At the scalar-relativistic CCSD(T) level, the isolated neutral Be–Hf diatomic system (lowest electronic state found, relative to the separate atoms) (remark: not checked against measurements; lacks spin-orbit coupling, which matters here) shows an interaction energy (2.2 Å apart) of -0.118 eV.
According to TASK on r²SCAN+rVV10 geometries, a short-circuited TiN(111)/Hf₀.₅Zr₀.₅O₂(001)/TiN(111) capacitor with a polar Pca2_1 film and Ti-terminated electrodes (8 cation planes thick, ordered alloy, rock-salt TiN strained to fit the film, abrupt single-domain model, polarization counted from cubic fluorite, with 1/2 O added for each outermost cation at its top interface, polarized toward the top interface) (remark: not checked against measurements; the reference film became distorted at an interface) has a shift of the top interface's electron barrier from the stoichiometric interface's of -0.13 eV.
According to r2SCAN, the tetragonal (P42/nmc) phase of HfO₂ doped with Y on 18.8% of cation sites, with 4.69% of the O sites vacant for charge compensation (stress-free, one quasi-random Hf26Y6O61 cell) (remark: the same calculation in r2SCAN+rVV10 missed its lab check; the polar phase is strongly distorted; the tetragonal cell is distorted, and is tetragonal only on average; nearer to cubic than to tetragonal) has an energy relative to the polar Pca21 phase of -47.5 meV per formula unit.
At the r²SCAN-D4//ωB97X-D3(BJ) level, the capture of a free electron by vapor-phase Co(SiH₃)(CO)₂ with dissociation to Co(CO)₂⁻ + SiH₃ (remark: not checked against measurements; a ground state's spin is unsure) shows a thermochemical threshold energy at 0 K of 0.76 eV.
At the r²SCAN+rVV10 level, a surface Co atom (bonded to H and 7 Si, and to Al of the adsorbate; 0.4 Å below the adsorbate-free surface's top heavy atom) beside reacted AlHMe2 (split into CH3Al (on Co and Si), H (on Co and Si) and CH3 (on Si)) on CoSi₂(111) without adsorbates, its outer trilayer consisting of one Co plane between two Si planes (coverage 0.91 per nm²) (remark: other products may be lower) shows a bond length Co-H of 1.59 Å, a shortest bond length Co-Si of 2.27 Å, a longest bond length Co-Si of 2.48 Å and a bond length Co-Al (to the adsorbate) of 2.70 Å.
At the LAK on r²SCAN geometries level, an O atom (bonded to 1 In and 2 Ga at 1.81 to 2.08 Å) in amorphous oxide of In and Ga in the atomic ratio 2:1 (defect-free, quenched sample 1) (remark: such values missed their lab check; a learned potential made the glass) shows a quadrupole coupling C_Q of ¹⁷O of 4.58 MHz.
According to RPBE//rev-vdW-DF2, the reaction CH2C* → CH2* + C* on Ni(111) (remark: not checked against measurements) has a reaction energy (each species adsorbed separately) of 1.00 eV.
According to r²SCAN+rVV10, wurtzite Al0.67Sc0.33N with B on 8.33% of the cation sites ((0001) film at -2% biaxial strain, one quasi-random Al28Sc16B4N48 cell) has a mean Bader charge of Al of 2.50 e, a mean Bader charge of Sc of 1.88 e, a mean Bader charge of B of 2.25 e and a mean Bader charge of N of -2.27 e.
At the RPBE level, Re impurity at the Σ9 (114)[11̄0] symmetric tilt grain boundary in body-centered cubic Mo (one solute atom per 0.84 nm²) (remark: only its sign in r2SCAN was checked against measurements) shows a Rice-Wang change in the work of separation per solute atom (negative if embrittling) (solute left where the cleavage finds it) of 0.64 eV.
According to r²SCAN-D4//ωB97X-D3(BJ), the gas-phase dissociative electron attachment e⁻ + AlMe2(StBu) → AlMe2 + StBu⁻ (remark: not checked against measurements) has a thermochemical threshold energy at 0 K of 1.87 eV.
At the r2SCAN level, an In atom (neighbours O at 2.08, 2.17, 2.23 and 2.24 Å; H at 1.87 Å; nearest metal Zn at 3.32 Å; 1.87 Å from the defect) at an O vacancy holding one H (charge +1; as H on metal; the missing O was bonded to 2 In and 1 Ga; nearest metals In at 2.1 Å, In at 2.4 Å, Zn at 2.6 Å, Ga at 2.7 Å and Zn at 3.1 Å) in amorphous oxide with a metal composition of In:Ga:Zn = 2:1:1 (remark: such values missed their lab check, which had only other elements; a learned potential made the glass) shows a quadrupole coupling C_Q of ¹¹⁵In of 363 MHz and a field-gradient asymmetry η of 0.76.
According to r2SCAN, a free-standing 0.59 nm thick (101) film of MoSi2 [I4/mmm] (6 atomic layers, both faces Si-terminated and cut 0.99 Å above the next Mo layer, with 7.4 O atoms/nm² adsorbed in an ordered layer on the top face, 300 K, current along [010]) (remark: not checked against measurements) has a ballistic conductance per width (Fermi level shifted by -0.2 eV) of 4.81 G₀/nm, a ballistic conductance per width (Fermi level shifted by -0.1 eV) of 6.14 G₀/nm, a ballistic conductance per width (Fermi level shifted by +0.1 eV) of 4.16 G₀/nm and a ballistic conductance per width (Fermi level shifted by +0.2 eV) of 3.42 G₀/nm.
At the RPA@r²SCAN on r²SCAN+rVV10 geometries level, layered hexagonal (held flat) ZnO (clamped to the wurtzite phase's (0001) plane at +3% biaxial strain) (remark: not checked against measurements) shows an energy relative to the wurtzite film of 128.4 meV per formula unit.
At the transition-state theory on rev-vdW-DF2//r²SCAN+rVV10 level, the etch step (*O)SiF3 + H(g) → *O• + SiHF3(g) (H• breaking the last Si-O back bond, from the Si side; once the site has reacted with 2 HF) on (101) surface of α-cristobalite SiO₂ with 4.9 F/nm² (1.63 nm² cell) (remark: r2SCAN+rVV10 missed its lab check on barriers; semilocal DFT tends to lower or remove radicals' barriers) shows a log10 of the rate of crossing the barrier in s⁻¹ (from the gas at 1 Torr, per free site, 25 °C) of -23.7, a log10 of the rate of crossing the barrier in s⁻¹ (from the gas at 1 Torr, per free site, 250 °C) of -11.4 and a log10 of the rate of crossing the barrier in s⁻¹ (from the gas at 1 Torr, per free site, 600 °C) of -4.9.
According to r²SCAN ΔSCF on r²SCAN+rVV10 geometries, a C atom (bonded to 2 H, O and C) of intact adsorbed EtOH on pristine GaN(101̄0) (coverage 1.01 per nm²) (remark: its lab check passed, but had no case like this; at best metastable, as a reacted form is lower) has a core-level C 1s binding energy (from the vacuum level of the adsorbate-free surface, calibrated to one measured line) of 291.61 eV.
According to PBEsol, 4-atom Rh nucleus on an Ag(111) substrate (lowest form found, unreacted with the surface) (remark: the same calculation in r2SCAN+rVV10 missed its lab check) has a binding energy per atom against isolated adatoms (positive if bound) of 1.31 eV, an energy to detach one atom as an isolated adatom of 1.93 eV, an energy per atom relative to the bulk metal of 1.96 eV, a binding energy per atom against free atoms (positive if bound) of 4.72 eV and an energy to split into adsorbed clusters of 2 and 2 atoms of 2.39 eV.
At the HSE06 on r²SCAN geometries level, a Ga atom (neighbours O at 1.83, 1.84, 1.86 and 1.88 Å; nearest metal Zn at 2.99 Å; 3.95 Å from the defect) at an O vacancy (charge +1; the missing O was bonded to 2 Ga and 1 Zn; nearest metals Ga at 1.6 Å, Zn at 1.7 Å, Ga at 2.1 Å, Zn at 3.6 Å and Zn at 3.6 Å) in melt-quenched amorphous InGaZnO₄ (quench rate 3 K/ps) (remark: not checked against measurements; a learned potential made the glass; this method's Ga and In couplings were 30 to 70% too small in two measured radicals; the isotropic part lacks core polarization; this form is never the stable one in HSE06) shows an isotropic ⁶⁹Ga hyperfine coupling of 35.9 MHz, a principal ⁶⁹Ga hyperfine value (smallest in size) of 33.3 MHz, a principal ⁶⁹Ga hyperfine value (middle in size) of 33.6 MHz and a principal ⁶⁹Ga hyperfine value (largest in size) of 40.8 MHz.
At the LDA level, barium-doped HfO₂ in the polar Pca2_1 phase, Ba on 3.12% of cation sites with compensating V_O on 1.56% of O sites ((001) film at +1% biaxial strain, one quasi-random Hf31BaO63 cell, uniform polarization reversal with the polar and spacer layers swapping roles) (remark: not checked against measurements) shows a switching barrier of 43.8 meV per formula unit, an energy of the reversed state relative to the start, with the dopants left in place of 26.5 meV per formula unit and a spontaneous polarization (half the charge switched along c) of 49.2 μC/cm².
According to r²SCAN-D4//ωB97X-D3(BJ), the entrance-channel complex of the gas-phase MoO₂F₂ + HCOOH → MoO₂(HCOO)F + HF protolysis (singlet) (remark: not checked against measurements) has an enthalpy at 298 K relative to the separated reactants of -67.6 kJ/mol.
At the LC-ωPBE-D3(BJ)/SMD//B3LYP-D4 with no outer waters level, the coordination change in water from six-coordinate octahedral [ScF₃(H₂O)₃] to five-coordinate trigonal bipyramidal [ScF₃(H₂O)₂] (both in the singlet state) (balanced by liquid water) (remark: not checked against measurements) shows a standard Gibbs energy change at 25 °C of 13.0 kJ/mol.
At the r2SCAN level, Al on In's site near the interface of amorphous Al2O3 on amorphous In3GaZn2O8 (0.1 Å into the amorphous Al2O3 from interface 1) (remark: one site in one model; one charge is only metastable; the glass itself may hold the carrier; the same calculation in HSE06 missed its lab check) shows a transition level above valence band of amorphous In3GaZn2O8 (+2/+1) of 0.08 eV, a transition level above valence band of amorphous In3GaZn2O8 (+2/0) of 0.05 eV and a transition level above valence band of amorphous In3GaZn2O8 (+1/0) of 0.01 eV.
According to transition-state theory on r²SCAN-D4//PBE0-D3(BJ), the gas-phase reaction SiH3(OMe) → SiH2 + MeOH (remark: not checked against measurements; the saddle lies below the separated products) has a log10 of the high-pressure rate constant in s⁻¹ (200 °C) of -20.0, a log10 of the high-pressure rate constant in s⁻¹ (300 °C) of -14.1 and a log10 of the high-pressure rate constant in s⁻¹ (400 °C) of -9.9.
At the RPBE on r²SCAN geometries level, interstitial Ag diffusion in CNTi₂ [I4₁/amd] (an ordered alloy) (remark: not checked against measurements) shows a migration barrier (along [100]) of 1.70 eV, a migration barrier (in all three dimensions) of 1.71 eV, a solution energy at the highest saddle (against bulk Ag) of 11.86 eV, an energy of the true interstitial above the lowest form, where it takes a host atom's site of 0.84 eV and a migration barrier as a true interstitial, never resting on a host atom's site of 0.87 eV.
According to PBE0-D3(BJ)//ωB97X-D3(BJ), bond scission in a free CoH(CO)₄ molecule to form CoH(CO)₃ and CO (remark: not checked against measurements) has a bond dissociation energy at 0 K of 1.54 eV.
At the ωB97M-V//ωB97X-D3(BJ) level, the dissociative (e,2e) reaction of gas-phase CoCl(CO)₃ leading to neutral Co(CO)₃ and the Cl⁺ ion (remark: not checked against measurements; a ground state's spin is unsure) shows a thermochemical threshold energy at 0 K of 16.62 eV.
According to PBE0-D4//rev-vdW-DF2, the sublimation 1/2 Ta2(NEt2)4Cl6(s) → TaC8Cl3H20N2(g) (molecular crystal, space group P-1, 2 formula units per primitive cell) (remark: the same calculation in rev-vdW-DF2 missed its lab check on differences between like compounds) has a static sublimation energy (no vibrations) of 108.6 kJ/mol and a sublimation enthalpy at 298 K (estimated as the static energy minus 2RT) of 103.6 kJ/mol.
According to HSE06 on r²SCAN geometries, β-Ga2O3 (C2/m) with Sn on 8.33% of the Ga sites (3.2×10²¹ cm⁻³) (periodic array of neutral dopants, site beside 6 O, at the undoped r2SCAN lattice, site symmetry m, no spin-orbit coupling) (remark: this method missed its lab check; the Fermi level is uncertain) has a Fermi level above the valence band edge of 5.690 eV and a rise of the absorption edge of 1.564 eV.
At the HSE06 on r²SCAN geometries level, cleavage along the (100) plane of BaO₃Ti [P4mm] (tetragonal perovskite structure, cut between atomic planes 1.99 Å apart, with Ti and O outermost on one side and Ba and O on the other) (remark: not checked against measurements; in r2SCAN the structure is unstable, or nearly so, even before it's strained; may depend on the slab's thickness) shows a relaxed work of separation (both faces together, in the 1×1 cell) of 2.01 J/m².
According to PBE0-D3(BJ)//ωB97X-D3(BJ), the gas-phase reaction HfI4 + cyclo[OSiH2OSiH2OSiH2] → Hf(OSiH2OSiH2OSiH2I)I3 (second reactant: a molecular model of a siloxane ring of three Si; surface modeled: silica) (remark: not checked against measurements; the new group bends back onto the metal, which a surface may not allow; the bond is only partly broken in the product) has a reaction enthalpy at 298 K of -26.8 kJ/mol.
At the transition-state theory on r²SCAN+rVV10 level, the reaction O-H* + MoF6 → O-MoF5* + HF at a full inhibitor layer of butylphosphonic acid (bound by BuPO3H2 + OH* → PC4H10O3* + H2O; 5.4 per nm²), less one molecule per cell, on OH-terminated amorphous Al₂O₃ (7.2 OH nm⁻²) (1.11 nm² cell, gas at 10 Pa) (remark: not checked against measurements; one patch of a glass that a learned potential made; the reference layer relaxed to a lower form; the slab has a lower form; with estimated vibrations) shows a log10 of the net rate per site in s⁻¹, ignoring competing reactions (250 °C) of -1.7, a log10 of the net rate per site in s⁻¹, ignoring competing reactions (400 °C) of -1.7 and a log10 of the net rate per site in s⁻¹, ignoring competing reactions (550 °C) of -1.6.
At the transition-state theory on optB88-vdW//r²SCAN+rVV10 level, the reaction [C6H5N]H* + Ta(NMe2)5 → [C6H5N]Ta(NMe2)4* + HNMe2 (Ta(NMe2)5 = pentakis(dimethylamido)tantalum) at a full inhibitor layer of aniline (bound by aniline → C6H6N* + ½ H2; 1.9 per nm²), less one molecule per cell, on bare (0001) face of ruthenium (1.57 nm² cell, gas at 10 Pa) (remark: not checked against measurements; with estimated vibrations) shows a log10 of the net rate per site in s⁻¹, ignoring competing reactions (150 °C) of -4.5, a log10 of the net rate per site in s⁻¹, ignoring competing reactions (250 °C) of -4.8 and a log10 of the net rate per site in s⁻¹, ignoring competing reactions (350 °C) of -5.1.
According to PBEsol on rescaled r²SCAN geometries (VASP), Cd_Ga at the ISF on the (111) plane in AsGa [F4̄3m] (charge -1) (remark: not checked against measurements; uncertain by about 0.005 eV from the potential step across the fault) has a segregation energy (on the site nearest the fault plane, negative if bound, from the side of the polar fault on which the guest's energy is lower) of -0.021 eV.